DFT results

* tetragonal Cu2NiSiS4 in I-42m: DFT (r2SCAN) (remark: not the ground state) net moment 0.2 μB/atom
* orthorhombic K2VI3F in Immm: LDA+U net moment 0.4 μB/atom
* Ti4RhAu7 in C2/m: DFT-PBEsol net moment 0.3 μB/atom
* Sc4TiVPd6 in C2/m: DFT (r2SCAN) (remark: doubtful) net moment 0.2 μB/atom
* cubic CrSn4 in Im-3m: HISS net moment 0.7 μB/atom
* tetragonal CaRuO4 in I4_1/a, ε_biax = -0.5% in the (001) plane: optB88-vdW net moment 0.0 μB/atom
* orthorhombic Fe3PdB2 in Fmm2: HISS net moment 1.4 μB/atom
* tetragonal EuCuSF in P4/nmm: hybrid DFT (HSE06) net moment 1.8 μB/atom
* rhombohedral WCu5 in R32: TASK net moment 0.2 μB/atom
* rhombohedral NiZrF6 in R-3: PBEsol+SOC net moment 0.2 μB/atom
* tetragonal Ag2ZnVTe4 in I-4: DFT-PBEsol net moment 0.1 μB/atom
* cubic Ca4Fe in Pm-3m, with the lattice vectors of Ca4Pt: DFT (LDA) net moment 0.3 μB/atom
* orthorhombic NiCN2 in Cmcm: HSE12s net moment 0.0 μB/atom
* hexagonal Fe3InSn2 in P6/mmm: optPBE-vdW (remark: not the ground state) net moment 0.9 μB/atom
* awaruite (Ni3Fe), +2.4% biaxial strain in (001), no Poisson relaxation: hybrid DFT (HSE06) net moment 1.5 μB/atom; vs observed: unstrained Ni3Fe (Cu3Au type, Pm-3m): saturation moment per atom = 1.2 μB (0 K, ordered state)
* tetragonal Ta5Fe in P4/mmm, ε_biax = +1.2% in the (100) plane: mBEEF net moment 0.1 μB/atom
* orthorhombic HfV3N4 in Pmm2, with the lattice vectors of HfNb3N4: DFT (LDA) net moment 0.0 μB/atom
* HfFe4Pd in F-43m: PBEsol+SOC net moment 1.4 μB/atom
* cubic BaSrFe2N6 in Fm-3m: DFT (r2SCAN) net moment 1.2 μB/atom
* monoclinic SrTiF5 in C2/c, pressure: 1.5 GPa: hybrid DFT (HSE06) net moment 0.1 μB/atom
* tetragonal Pt3Ni2In in P4/mmm, with the lattice vectors of Pt3Ni2Au: DFT (LDA) net moment 0.3 μB/atom
* MnAg2AuS4 in I-42m, +1% biaxial strain in the (001) plane: DFT-PBEsol net moment 0.2 μB/atom
* trigonal SrCuO6I in P312: r2SCAN+D4 net moment 0.2 μB/atom
* CrPb3SeTe3 in R3m: hybrid DFT (HSE06) net moment 0.5 μB/atom
* Ti2AlCu in P4/mmm, on the lattice of Ti2AlAg: DFT-PBEsol net moment 0.0 μB/atom
* tetragonal DySc4 in I4/mmm: DFT-PBEsol net moment 1.0 μB/atom
* tetragonal Ba2CrO4 in I4/mmm, with the lattice vectors of Ba2MoO4: DFT-PBEsol net moment 0.3 μB/atom
* trigonal VHf2S3Se3 in P3m1, with the lattice vectors of VPt2S3Se3: hybrid DFT (HSE06) net moment 0.1 μB/atom
* MnZn3Se4 in P-43m: DFT (r2SCAN) net moment 0.6 μB/atom
* cubic MnPt2Ga in Fm-3m: OFR2 net moment 1.0 μB/atom
* monoclinic BaSr2NiO4 in C2/c: DFT-PBEsol net moment 0.2 μB/atom
* tetragonal Ti4CoAg in P4/mmm: r2SCAN+rVV10 net moment 0.1 μB/atom